monoclinic VOF3 (vanadium(V) oxyfluoride) [Cc], compare: structure
functional: PBEsol against the same structure
relative energy ΔE_PBEsol referenced to the lower-energy structure reported for the trial: 17 meV/atom

orthorhombic NbIrGe [Pnma], compare: structure
functional: PBEsol against the same structure
relative energy ΔE_PBEsol referenced to the lower-energy structure reported for the trial: 34 meV/atom

tetragonal YIr2Si2 [P4/nmm], compare: structure
functional: PBEsol against the same structure
relative energy ΔE_PBEsol referenced to the lower-energy structure reported for the trial: 29 meV/atom

monoclinic CoTaTe2 [P2_1/c], compare: structure
functional: PBEsol against the same structure
relative energy ΔE_PBEsol referenced to the lower-energy structure reported for the trial: 47 meV/atom

orthorhombic TiGeSb [Pnma], compare: structure
functional: PBEsol against the same structure
relative energy ΔE_PBEsol referenced to the lower-energy structure reported for the trial: 43 meV/atom

orthorhombic ZrPtGe [Pnma], compare: structure
functional: PBEsol against the same structure
relative energy ΔE_PBEsol referenced to the lower-energy structure reported for the trial: -30 meV/atom